Computed values

NiAl (Pm-3m), randomly placed Nb atoms on Al sites, 11.8 per 100 lattice sites, or 24% of the Al sites, begun with parallel moments | GGA-PBEsol | density of states at the Fermi level: 0.60 states/(eV atom)
hydroxylated monoclinic ZrO2(-111), with 4.5 bridging OH per nm², Cl atom (bonded to Zr of the surface) of intact adsorbed Si2Cl6, coverage 0.75 per nm² | HSE06 ΔSCF on r2SCAN+rVV10 geometries (remark: not checked against measurements; partly dissociated, with a bond stretched by over 18%; a bond of the surface opens) | core-level Cl 2p3/2 binding-energy shift (relative to Cl bonded to Si in gaseous Si2Cl6): -3.32 eV